{"compound": "bare Co(0001)", "system": "W atom (bonded to 6 C, and to 2 Co of the surface) of intact adsorbed W(CO)6, coverage 1.19 per nm²", "method": "r2SCAN on r2SCAN+rVV10 geometries", "remark": "at best metastable, as a reacted form is lower", "ground-state QTAIM charge of W [e]": 1.44, "final-state Bader charge of W, including the core-hole charge [e]": 1.10, "increase in the adsorbate's Bader electron population with the core hole (an overestimate of the charge transfer)": 0.97}
{"compound": "clean Mo(110)", "system": "W atom (bonded to 4 N, and to Mo of the surface) of intact adsorbed W(NtBu)2(NMe2)2, surface concentration Γ = 0.65 nm⁻²", "method": "r2SCAN on r2SCAN+rVV10 geometries", "remark": "partly dissociated, with a bond stretched by over 18%; at best metastable, as a reacted form is lower", "ground-state QTAIM charge of W [e]": 1.50, "final-state Bader charge of W, including the core-hole charge [e]": 1.10, "increase in the adsorbate's Bader electron population with the core hole (an overestimate of the charge transfer)": 1.11}
{"compound": "clean W(110)", "system": "surface W atom (bonded to H and 10 W, and to C and Ga of the adsorbate; 0.1 Å above the adsorbate-free surface's top heavy atom; one of 2 alike) beside intact adsorbed GaMe3, surface concentration Γ = 0.88 nm⁻²", "method": "r2SCAN on r2SCAN+rVV10 geometries", "remark": "at best metastable, as a reacted form is lower", "ground-state QTAIM charge of W [e]": 0.17, "final-state Bader charge of W, including the core-hole charge [e]": -0.42, "spread of the W 4f7/2 initial-state shifts across like atoms (highest minus lowest) [eV]": 0.06}